Crystal  Symmetry  measured  Functional  Result
Sc2Ti2N3  C2/m  -  r2SCAN meta-GGA  Sc 3d partial density of states at the Fermi level per eV per Sc atom 0.37; Ti 3d partial density of states at the Fermi level per eV per Ti atom 0.84; N 2p partial density of states at the Fermi level per eV per N atom 0.049
Y$_{2}$Ir$_{2}$Si  C2/c  -  r2SCAN meta-GGA  shear modulus μ 40.2 GPa; modulus of elasticity in tension 109 GPa; Poisson's ratio (μ) 0.36; mass density 9.94 g/cm3; bulk modulus 130 GPa; universal anisotropy factor A$_{U}$ 0.68
Rb$_{4}$FeSbCl$_{12}$  P4/mmm  -  r²SCAN+U+rVV10 shifted to the HSE06 gap  long-wavelength index of refraction 1.82; electronic contribution to the dielectric constant 3.33; RI at 589 nm 2.00; long-wavelength birefringence 0.017; birefringence Δn at 589 nm 0.062; lowest photon energy with direct absorption coefficient α$_{dir}$ ≥ 1 μm⁻¹ 2.12 eV
Fr$_{3}$IrF$_{6}$  C2/m  -  r2SCAN meta-GGA  effective mass m$_{n}$* for electrons 2° away from the c axis 0.41 m_e; conduction-band effective mass normal to that direction 0.40 m_e
C16H12CdN10S2  P-1  -  r²SCAN+rVV10 shifted to the HSE06 gap  lowest photon energy with direct absorption coefficient α$_{dir}$ ≥ 1 μm⁻¹ 4.26 eV; calculated blueshift of the absorption onset from the bandgap 0.12 eV; lowest photon energy with direct absorption coefficient α$_{dir}$ ≥ 10 μm⁻¹ 5.02 eV; direct contribution to the absorption coefficient at 589 nm 0.00 per μm; photovoltaic efficiency limit of a 0.5 μm film from direct optical transitions 0.0 %
LaMgAuGe2  I-4m2  -  r2SCAN meta-GGA  nearest-neighbour spacing d(Ge–Ge) 2.49 angstrom; shortest Au–Ge distance 2.68 angstrom; shortest Mg–Ge distance 2.68 angstrom; shortest La–Ge distance 3.30 angstrom
LiBaCuF$_{6}$  P312  -  r2SCAN meta-GGA  cell volume per atom 14 Å³ per atom
tetragonal PbTiO3  P4mm  bulk modulus = 88 GPa (tetragonal perovskite, single crystal, Brillouin light scattering)  r2SCAN meta-GGA  bulk modulus B 73 GPa
AuCs3Te2  R-3c  -  r²SCAN+rVV10  formation energy from the elements -1.0 eV atom⁻¹
KTl$_{2}$Sn$_{2}$Br$_{7}$  Imm2  -  r²SCAN+rVV10  m$_{e}$* 0.77 m_e
Cu$_{2}$Au$_{6}$Zn  C2/m  -  r2SCAN meta-GGA  plasma frequency 7.39 eV; rms Fermi velocity ⟨v_F²⟩^(1/2) 11.5 ×10⁵ m/s; λ × ρ$_{0}$ 10.7 ×10⁻¹⁶ Ω m²; lowest free-carrier plasma energy 6.32 eV; largest principal plasma frequency 7.91 eV; product of resistivity and electron mean free path along the most favourable axis 9.59 ×10⁻¹⁶ Ω m²
CaBiRuO6  P-31c  -  r2SCAN meta-GGA  linear pressure coefficient of E$_{g}$ -5.7 meV/GPa; calculated change in band gap per unit volumetric strain 0.50 eV; calculated direct-gap volume deformation potential a$_{V}$ 0.37 eV; d ln M/d ln V 0.11; bulk modulus 87.4 GPa
tetragonal ADA (NH$_{6}$AsO$_{4}$)  -  refractive index = 1.5179 (at 750 nm, along c)  r²SCAN shifted to the HSE06 gap  long-wavelength index of refraction 1.57; electronic contribution to the dielectric constant 2.46; RI at 589 nm 1.58; long-wavelength birefringence 0.071; birefringence Δn at 589 nm 0.074; Abbe number 62
Cs$_{4}$V$_{2}$O$_{7}$  C2/m  -  r²SCAN shifted to the HSE06 gap  589 nm refractive index for polarization 42° off the c-axis 1.77; refractive index n$_{b}$ at 589 nm 1.85; 589 nm refractive index along an indicatrix axis inclined at 28° to a 1.86
BiOTeSe$_{2}$  P4/nmm  -  r2SCAN meta-GGA  O quadrupolar coupling magnitude 1.14 MHz; highest-frequency O NQR line 0.342 MHz; zz component of the Te electric-field-gradient tensor in its principal axis system 27.7 ×10²¹ V/m²; asymmetry parameter η of the Te EFG tensor 0.00
AgAu$_{8}$Ga$_{6}$  R$\bar{3}$  -  r2SCAN meta-GGA  formation energy from the elements -0.1 eV atom⁻¹